Simulation summary

4H-SiC in P63mc, Y on Si's site, 4H polytype, quasi-cubic (k) Si site, charge -1, no free-carrier scattering, averaged over directions / PBEsol (partly with r2SCAN force constants) + T-matrix and Boltzmann transport (remark: the same calculation in r2SCAN missed its lab check on dopants that give free carriers; the defect's scattering is probably a little low; rough, as it's largely extrapolated to long waves; from a small supercell, whose images affect the defect strongly) / lattice thermal conductivity κ_L (300 K, 1e21 defects/cm³) 51.4 W/m-K